crystal; symmetry; functional; formation enthalpy [eV per atom]
ZrAuSn; P63/mmc; r²SCAN; -0.5